{"formula": "Nb(110) with 0.8 Br/nm² on the terrace", "case": "etch step *NbBr2 + *Br → NbBr3(g) (the Nb is an adatom, and takes Br from the terrace), periodic surface cell, 1.23 nm² in area", "xc": "RPBE//r2SCAN+rVV10", "remark": "not checked against measurements; a higher saddle may lie on the way; the open-shell product is less sure", "overall barrier including desorption (largest rise from any state to a later one) [eV]": 4.25}
{"formula": "SiH2Cl2 on PtSi(011) (axes b < a < c), Si termination, precovered with 6.3 Cl per nm²", "case": "slab area 1.58 × 10⁻¹⁴ cm² per cell", "xc": "optB88-vdW//rev-vdW-DF2", "remark": "the same calculation in rev-vdW-DF2 missed its lab check on clean surfaces; the surface itself rearranges", "adsorption energy E_ads (negative = bound) [eV]": -0.41, "weakening of adsorption relative to the clean surface (positive if weaker) [eV]": 0.05}
{"formula": "freestanding Hf0.5Zr0.5O2 membrane with (101) faces and 6 cation layers, derived from the tetragonal P42/nmc polymorph", "case": "indexed on a 3.6 × 3.6 × 5.2 Å cell, Hf and Zr in alternate planes, with 2 H2O taken up on each face, doped with 2 La for Hf and 1 O vacancy per 45 Å² cell, dopants in the second cation layer at the face with the higher vacuum level before doping", "xc": "r2SCAN on r2SCAN+rVV10 geometries", "remark": "not checked against measurements", "reaction energy for La doping that consumes hexagonal La2O3 and yields monoclinic HfO2 [eV per La]": -0.183}
{"formula": "bare Au(111)", "case": "surface Au atom (bonded to 9 Au, and to Mo of the adsorbate; level with the adsorbate-free surface's top heavy atom; one of 2 alike) beside the adsorbed product of the step MoO2Cl2 → MoO2Cl* + Cl*, coverage 0.86 per nm²", "xc": "RPBE ΔSCF on r2SCAN+rVV10 geometries", "remark": "its lab check passed, but had no case like this; the real surface's full reconstruction is left out; the product may have lower forms", "Au 4f7/2 binding energy (referenced to the Fermi level, calibrated to one measured line) [eV]": 83.71, "Au 4f7/2 chemical shift referenced to the substrate's own Au 4f7/2 line [eV]": -0.23}